DFT results

formula  symmetry  system  theory  remark  result
CdZn3O4  Pm  Ag substituting for Zn (site 2 of 3), under -1.5% of biaxial strain in the (001) plane (on the ordered crystal's own axes), 1 in 12  DFT (PBE)  -  a-axis length 5.370 Å; cell parameter along the b axis 3.305 Å; c-axis length 5.979 Å; mean dopant–neighbour distance over the 4 closest atoms 2.205 Å; per-atom volume change ΔV/V_0 0.427 %
rhombohedral ordered In₀.₅Ga₀.₅Se₀.₅Te₀.₅  R3m, no. 160  nitrogen-on-selenium substitution, biaxially strained by +1% in the ordered crystal's own (0001) plane, 1 out of 7  PBE+D3(BJ)  -  substitutional energy 2.5 eV
monoclinic ordered CuInS₀.₅Te₁.₅  C2, no. 5  -  PET-MAD-S 1.6 (machine-learned potential)  -  volume 28 Å³ per atom
niobium tungsten molybdenum sulfide (Nb₂W₂MoS₁₀)  -  selenium-on-sulfur substitution (site 4 of 5) in a sheet, 1-in-20 replacement  DFT (r2SCAN)  doubtful  E_vac − E_F 5.9 eV